We ran hybrid DFT (HSE06) on trigonal WMo2O6 [P-31m] (carriers: both) (remark: without spin-orbit coupling) and found that its min[E_CB2(k) − E_CB1(k)] for k near the CBM (HSE06, up to 5 eV) is 0.00 eV, its smallest eigenvalue of the HSE06 hole effective mass tensor is 1.20 m_e, its HSE06 hole effective mass along the heaviest direction is 3.20 m_e, its assured valence-band density of states effective mass at the HSE06 level is 2.42 m_e, its valence-band Nv*K* at the HSE06 level is 1.3 and its assured p-type complexity factor at the HSE06 level is 1.3.

We ran DFT (r2SCAN) on zincblende BP (carriers: holes, per-atom: 0.1) and found that its r2SCAN Tc for p-type doping of 0.1 holes per atom is 2.9 K, its superconducting critical temperature Tc at a hole doping of 0.1 per atom (anisotropic theory, r2SCAN) is 3.0 K, its r2SCAN electron-phonon coupling constant λ at a doping of 0.1 holes per atom is 0.41 and its logarithmic average phonon frequency ω_log at 0.1 holes per atom in r2SCAN is 60.9 meV.

When orthorhombic BaCu2SnTe4 [Ama2] is calculated with r2SCAN+rVV10, the modulus of rigidity (G) is 19 GPa and the tensile modulus is 47 GPa.

When the (312) surface of Sr3GeS2 [C2/m] is calculated with r2SCAN+rVV10, the work function Φ is 2.35 eV.

When rhombohedral CaGa2Si2As2 [R-3m] (temperature: 300) is calculated with DFT (r2SCAN), the max. principal κL (300 K, BTE, r2SCAN) is 16.01 W/(m·K), the lattice contribution to the thermal conductivity at 300 K (directional average, single isotope per element, r2SCAN + BTE) is 14.21 W/(m·K), the four-phonon scattering fraction for heat-carrying modes at 300 K from the Boltzmann transport equation with r2SCAN is 8.2 %, the phonon mean free path at which the normalized cumulative κL reaches 0.5 (BTE with r2SCAN, T = 300 K) is 39.2 nm, the lattice thermal conductivity along the a axis at 300 K from the Boltzmann transport equation with r2SCAN is 16.01 W/(m·K) and the component of the lattice thermal conductivity tensor along b at 300 K (DFT-r2SCAN, BTE) is 16.01 W/(m·K).

We ran hybrid DFT (HSE06) on orthorhombic LaZnO2F [Pnma] and found that its computed energy gap is 3.87 eV.

We ran DFT (r2SCAN) on tetragonal YScH2O2 [I-42d] and found that its ρ_calc is 4.23 g cm⁻³, its energy above the convex hull of competing phases is 52 meV per atom and its energy of cohesion is 5.50 eV/atom.

We ran DFT (r2SCAN) on tetragonal Cs2LiCu5Se6 [P-4m2] and found that its transparency bandwidth above the lowest plasmon energy is 0.31 eV, its width of the spectral range with hyperbolic behavior is 0.32 eV, its chroma C* is 14, its CIELAB lightness is 46, its a* (CIE 1976 L*a*b*) is -14 and its yellowness (b*) is 1.